Simulation summary

r²SCAN predicts that Fe8Sc4V2Zr in I4_1/a, tetragonal has a formation energy from the elements of -0.2 eV per atom.

r²SCAN predicts that Co4Cr2P3 in Pnma, orthorhombic has a formation energy from the elements of -0.5 eV per atom.

r2SCAN+rVV10 predicts that SbB2O2F5 in P-1 has a formation energy from the elements of -2.7 eV per atom.

r2SCAN+rVV10 gives CuMgMnPtSe4 in P-3m1, trigonal a formation energy from the elements of -0.7 eV per atom.

r2SCAN+rVV10 predicts that As2Rh5 in Cmcm, orthorhombic has a formation energy from the elements of -0.4 eV per atom.

r²SCAN predicts that Cu8Si25 in R-3m, rhombohedral (treated as non-magnetic) has a formation energy from the elements of 0.1 eV per atom.

r2SCAN+rVV10 gives BiSiTe3 in R-3, rhombohedral a formation energy from the elements of -0.2 eV per atom.

revTPSS predicts that B4Mn2Mo in Immm, orthorhombic has a formation energy from the elements of -0.5 eV per atom.

r²SCAN predicts that Ag2GeO3 in Cmc21 has a formation energy from the elements of -0.9 eV per atom.

r²SCAN predicts that HfMgZn2 in P4/mmm, tetragonal has a formation energy from the elements of -0.2 eV per atom.

r²SCAN gives Ca3N2 in P63/mmc a formation energy from the elements of -0.9 eV per atom. As measured, Ca3N2 (Ia-3) has a formation enthalpy of -103.2 kcal/mol, or -0.895 eV/atom.

r²SCAN gives CoGePd in Cmcm, orthorhombic a formation energy from the elements of -0.2 eV per atom.

r²SCAN gives K2Cu4NiCoS5 in I-4m2 a formation energy from the elements of -0.6 eV per atom.

r²SCAN gives Pt3HgCd2 in P4/nmm a formation energy from the elements of -0.2 eV per atom.

HSE06 predicts that B2O6S in Ibam, orthorhombic has a formation energy from the elements of -1.9 eV per atom.

r²SCAN gives Rh3SiTa in Pnma, orthorhombic a formation energy from the elements of -0.8 eV per atom.

r2SCAN+U gives Fe5Mo3O12 in R-3 a formation energy from the elements of -1.8 eV per atom.

r2SCAN+rVV10 gives ScIrS3 in R-3 a formation energy from the elements of -1.3 eV per atom.

r²SCAN predicts that BaBiSi in P6_3/mmc, hexagonal has a formation energy from the elements of -0.4 eV per atom.

r2SCAN+rVV10 gives Bi3InTe6 in C2/m, monoclinic a formation energy from the elements of -0.3 eV per atom.

r²SCAN gives CuAl3Te5 in P1 a formation energy from the elements of -0.5 eV per atom.

r²SCAN predicts that As2Ca2HMn2P in Cmcm, orthorhombic has a formation energy from the elements of -0.9 eV per atom.

r2SCAN+U gives IrO3V in P-31m, trigonal a formation energy from the elements of -1.7 eV per atom.

r²SCAN predicts that CCaTaW in C2/m, monoclinic has a formation energy from the elements of -0.3 eV per atom.

r²SCAN gives GaN5Zr3 in P2/m, monoclinic a formation energy from the elements of -1.4 eV per atom.

r2SCAN+rVV10 gives Mn2S3V in Cmcm, orthorhombic a formation energy from the elements of -1.2 eV per atom.

OFR2 gives VMn in Pm-3m a formation energy from the elements of -0.3 eV per atom.

r²SCAN predicts that GeNiPd in P4/nmm, tetragonal has a formation energy from the elements of -0.4 eV per atom.

r2SCAN+U+rVV10 gives Li7CdMn6S7Br7 in P3 a formation energy from the elements of -1.3 eV per atom.

r²SCAN gives TiMn2Rh in P4mm a formation energy from the elements of -0.4 eV per atom.

r2SCAN+U predicts that Mo3O5 in P-3, trigonal has a formation energy from the elements of -1.9 eV per atom.

r2SCAN+rVV10 predicts that AgInPo2 in I-42d, tetragonal has a formation energy from the elements of -0.1 eV per atom.